Computed values

c-In2O3, nitrogen–hydrogen defect pair (N_O–H_i), charge +1, spin 1/2, about C1 symmetry, nucleus: O with 4 In at 2.15 to 2.23 Å, 2.82 Å from the atom with the most spin / r²SCAN on HSE06 geometries (remark: this charge is never the stable one) / quadrupole coupling eQVzz/h of ¹⁷O: 0.90 MHz / net spin on the atom (in its Voronoi cell): 0.051 electrons
tetragonal Ba5Sn3 in I4/mcm, no. 140, r2SCAN lattice parameters and atomic positions / LAK (remark: its Fermi surface is small, so slight doping could change this greatly) / ballistic conductance per area (across the (001) plane): 0.0198 ×10¹⁵ S/m² / ballistic conductance per area (across the (100) plane): 0.0468 ×10¹⁵ S/m² / ballistic conductance per area (across the (110) plane): 0.0480 ×10¹⁵ S/m² / ballistic conductance per area (across the (101) plane): 0.0437 ×10¹⁵ S/m² / ballistic conductance per area (across the (111) plane): 0.0461 ×10¹⁵ S/m²
Si, aluminum–vacancy defect pair (Al_Si–V_Si), charge 0, spin 1/2, about C2h symmetry, nucleus: Si with 4 Si at 2.35 to 2.36 Å, 3.96 Å from the atom with the most spin, mean of 4 alike / DD-PBE0 on HSE06 geometries (remark: sensitive to the k-mesh) / net spin on the atom (in its Voronoi cell): 0.020 electrons
β-Si3N4 in P6_3/m, no. 176, niobium incorporated on the silicon sublattice, spin magnetic moments of 0 and 1 μB in charge states +1 and 0, respectively / r²SCAN (remark: such values missed their lab check) / relaxation energy (charge +1, from the geometry of charge 0): 0.69 eV / Huang Rhys factor (charge +1, from the geometry of charge 0): 11 / effective phonon energy (charge +1, along the +1/0 configuration coordinate): 51 meV / relaxation energy (charge 0, from the geometry of charge +1): 0.68 eV / Huang Rhys factor (charge 0, from the geometry of charge +1): 11 / effective phonon energy (charge 0, along the +1/0 configuration coordinate): 49 meV
bare (0001)-oriented cobalt surface, ordered monolayer of the sulfonic acid C12H26O3S (R-SO3H → RSO3* + ½ H2, R = dodecyl) / BEEF-vdW on rev-vdW-DF2 geometries (remark: this kind of calculation missed its lab check) / packing density with the lowest energy per molecule (out of 3.17, 3.81 and 4.76): 3.17 molecules/nm²
the gas-phase dissociative electron attachment e⁻ + AuMe(NH3) → AuMe⁻ + NH3 / B2GP-PLYP-D3(BJ)//ωB97X-D3(BJ) (remark: not checked against measurements) / thermochemical threshold energy at 0 K: 0.70 eV
α-cristobalite SiO2(101) surface with 4.9 single silanol groups per nm², C atom (in a molecule with no bond to the surface; bonded to 3 H and Si; one of 3 alike) of intact adsorbed SiMe3(NEt2), surface coverage 0.61 nm⁻² / PBEsol ΔSCF on r²SCAN+rVV10 geometries (remark: its lab check passed, but had no case like this) / core-level C 1s binding energy (from the vacuum level of the adsorbate-free surface, calibrated to one measured line): 289.49 eV
bare W(110) facet, reaction Cl* + SiMe3* → SiMe3Cl (ligand's removal by a reducing agent's fragment; following SiMe3Cl → SiMe3* + Cl*; the grafted Si is bonded to three W of the surface), 1.13 nm² surface cell / transition-state theory on r²SCAN+rVV10 (remark: not checked against measurements; a higher saddle may lie on the way; the products lie above the transition state) / log10 of the rate constant of crossing the barrier in s⁻¹ (100 °C): -17.0 / log10 of the rate constant of crossing the barrier in s⁻¹ (200 °C): -10.4 / log10 of the rate constant of crossing the barrier in s⁻¹ (300 °C): -6.1 / log10 of the rate constant of crossing the barrier in s⁻¹ (400 °C): -3.0